Computed values

With ωB97X-D3(BJ), we obtain for gaseous Nb(NtBu)H3 (name: (tert-butylimido)trihydridoniobium) a Nb–N distance of 1.712 Å, a Nb–H distance (center to ligand) of 1.784 Å, an angle H-Nb-H of 116 degrees and a H-Nb-N bond angle of 101 degrees. Calculations on gaseous Nb(NtBu)(OH)3 with PBE0-D3(BJ) yield a d_Nb-N (central atom-ligand bond) of 1.743 Å, a d_Nb-O (central atom-ligand bond) of 1.913 Å, a q_IAO of the central Nb of 1.62 e and a net Bader charge on the Nb center of 2.62 e. With B3LYP-D4/C-PCM, we obtain for the second transition state in the aqueous cleavage of the Nb-N bond of NbO(OH)2-NHNbO(OH)2 (a cluster model of the oxidised surface of a nitride of Nb) by HF with H3O⁺ (3 further explicit waters, etchant at 1 mol/L, its parts already together, a path on which the metal first binds the new group; at this point: Nb-N breaks) a Nb-N bond distance (bond to the leaving group) of 3.300 Å and an unsigned wavenumber of the imaginary mode of 71 cm-1. Calculations on the gas-phase metathesis NbF₅ + Al(N(CH₃)₂)3 → Nb(N(CH₃)₂)F₄ + Al(N(CH₃)₂)2F with ωB97X-D3(BJ) yield a length of the newly formed Nb–N bond in the first product of 1.90 Å, a first-product Mayer bond order for the newly created Nb–N bond of 1.15, a Hirshfeld partial charge on the Nb atom of the first product of 1.03 e, a d(Al–F) of the new bond in the second product of 1.66 Å, a BO_Mayer(Al–F) of the new bond in product 2 of 1.05 and a Hirshfeld charge of the aluminum atom in the second product of 0.64 e.